Formula & System & Theory & Remark & kB T² d ln k/dT for the reaction from the adsorbed state at 250 °C [eV] & log10[k(250 °C)/s⁻¹] for the adsorbed precursor state reacting & log10 of the reverse rate constant in s⁻¹ at 250 °C & log10 of the reactive uptake coefficient at 250 °C \\
\hline
SiOCH model surface of methylated a-SiO2 (2.8 Si-CH3/nm², 1.4 OH/nm²) & reaction O-H* + Ru(dmpd)2 → O-Ru(dmpd)* + Hdmpd (Ru(dmpd)2 = bis(2,4-dimethylpentadienyl)ruthenium) at a full inhibitor layer of acetic acid (bound by AcOH + OH* → C2H3O2* + H2O; 0.7 per nm²), 1.45 nm² cell, gas at 10 Pa & transition-state theory on rev-vdW-DF2//r2SCAN+rVV10 & not checked against measurements; a higher saddle may lie on the way; from a constrained structure, not a true saddle; one patch of a glass that a learned potential made; the slab may have a lower form; the true top may be higher; with estimated vibrations & 2.59 & -10.6 & 10.5 & -25.2 \\